DFT results

ωB97M-V//ωB97X-D3(BJ) predicts that the gas-phase ligand exchange Ru(C2H5)Cp(CO)2 + AlCl3 → RuCpCl(CO)2 + Al(C2H5)Cl2 (remark: not checked against measurements; the saddle lies below the separated products) has a ΔH‡ (298 K, singlet path, vs. separated reactants) of 24.8 kJ/mol. BEEF-vdW on rescaled rev-vdW-DF2 geometries gives interstitial O in the Ta(110) subsurface (O areal density 1.6 nm⁻², energetically preferred site between 2.15 and 4.3 Å deep) (remark: the same calculation in rev-vdW-DF2 missed its lab check on pure metals) an absorption energy (O referenced to gas-phase H$_2$O − H$_2$, negative = exothermic) of -1.18 eV and an energy relative to adsorbed O of 1.45 eV. rev-vdW-DF2 gives a 3-atom W cluster adsorbed on H-passivated Si(100)-2×1, one H bonded to every dimer atom (best structure found, including reacted configurations) (remark: the same calculation in r2SCAN+rVV10 missed its lab check; an atom lies within the surface; it reacts with the surface, and a lower structure may well be missing) an energy per atom relative to the bulk metal of 2.44 eV and an E$_b$ = (E$_{slab}$ + n E$_{atom}$ − E$_{cluster}$/slab)/n of 6.30 eV. r²SCAN gives a Zn atom (bonded to 4 O; 3.23 Å from the defect) at interstitial H (charge -1; as H on metal; nearest metals Zn at 1.7 Å, Zn at 1.9 Å, In at 2.2 Å, Ga at 2.7 Å and Ga at 3.1 Å) in amorphous phase of InGaZnO$_4$ (3 K/ps quench) (remark: such values missed their lab check; a learned potential made the glass; usually not the lowest form at this charge; includes a lasting rearrangement of the glass) a ⁶⁷Zn quadrupole coupling C_Q (eQV_zz/h) of -20.1 MHz and an asymmetry parameter η of the electric field gradient tensor of 0.68. HSE06 (relaxed in HSE06) gives one added water molecule (whole or as two hydroxyls) in amorphous In-Ga oxide (In:Ga = 2:1) (at a site beside a void where it rests at charge 0 as two hydroxyls, with O bonded to Ga at 1.88 Å, Ga at 1.98 Å, and O bonded to In at 2.14 Å, In at 2.20 Å, Fermi level at the conduction band minimum, against water vapour) (remark: a learned potential made the glass; not checked against measurements, and a related check on crystals missed; without dispersion; one site in one model) an energy required to form the defect in charge state 0 of -1.32 eV. transition-state theory on ωB97M-V//r2SCAN+rVV10 (no better than guessing on published processes) gives the initial uptake of tetrakis(dimethylamido)hafnium after the inhibitor (dimethylamino)trimethylsilane (100 Pa; a layer with a one-molecule gap in each cell wherever it stays) on Si0.5Ge0.5(100)-(2×1), with one H on each dimer atom versus amorphous HfO2 with 6.7 OH per nm² (precursor pressure at the surface 10 Pa) (remark: r2SCAN+rVV10 missed its lab check on sticking probabilities; first steps on ideal surfaces, not a film's selectivity; one patch of a glass that a learned potential made; this approach missed its lab check on selectivity; uptake on H-terminated SiGe may be too low; uptake on HfO2 is rough) a log10 of the uptake rate on H-terminated SiGe over that on HfO2 (150 °C) of -4.4, a log10 of the uptake rate on H-terminated SiGe over that on HfO2 (250 °C) of -4.8 and a log10 of the uptake rate on H-terminated SiGe over that on HfO2 (350 °C) of -5.0. r2SCAN + SOC predicts that WAlB MAB phase (remark: not checked against measurements) has a (ρ₀λ)_a, constant mean free path of 15.8 ×10⁻¹⁶ Ω m², a ρ₀λ product along b (constant mean free path approximation) of 60.0 ×10⁻¹⁶ Ω m², a resistivity–mean free path product for transport along c, constant-λ approximation of 27.0 ×10⁻¹⁶ Ω m² and a ρλ averaged over directions at constant λ of 25.7 ×10⁻¹⁶ Ω m². PW6B95-D3(BJ)//ωB97X-D3(BJ) predicts that the Ga(CH$_3$)$_3$···Cl pre-reaction complex for gas-phase abstraction leading to Ga(CH$_2$)(CH$_3$)$_2$ + HCl (multiplicity: doublet) (remark: not checked against measurements) has an enthalpy change from the free reactants at 298 K of -170.2 kJ/mol. one-shot HSE06 on r2SCAN+rVV10 orbitals and geometries predicts that a free-standing (111) slab of polar orthorhombic (Pca21) ZrO$_2$ with 6 cation layers (polar axis along c, clean surfaces) (remark: not checked against measurements; includes the effect of the field from its faces' net charge) has a surface excess energy per unit area relative to the parent crystal, averaged over both sides of 1.270 J m-2 and an E − E(bulk monoclinic P21/c) of 364.7 meV per cation. r2SCAN+rVV10 gives the reaction Ru(chd)(CO)3 → Ru(chd)(CO)2* + CO* (Ru(chd)(CO)3 = tricarbonyl(1,3-cyclohexadiene)ruthenium) at a full inhibitor layer of ethanol (bound by EtOH → C2H5O* + ½ H2; 5.7 per nm²) on Ru(0001) (clean surface) (cell footprint 1.57 nm²) (remark: not checked against measurements; the inhibitors move aside, over an unknown barrier; the top may be a constrained point on the way into the layer) a TS energy relative to separated reactants of 0.23 eV and a TS energy on the inhibited surface relative to that on the uninhibited surface, each at its best site of 4.29 eV. B2GP-PLYP-D3(BJ)//ωB97X-D3(BJ) predicts that gaseous B(AsH3)⁻ (triplet, in loosely held pieces, anion of: (arsine)boron) (remark: the singlet is spin-contaminated, so the true gap is probably about twice this) has an electronic energy of the singlet state with respect to the triplet state of 0.32 eV. RPBE on rescaled r2SCAN geometries gives interstitial O paired with Si substituting for Al in Al [#225] (108-atom host supercell, defects separated by 1.88 Å, no host atom adjacent to both, 3 aluminum atoms next to the oxygen) (remark: not checked against measurements; takes r2SCAN's k-mesh correction, which is too large for this functional) a pair binding energy (positive when binding is favorable) of -0.426 eV.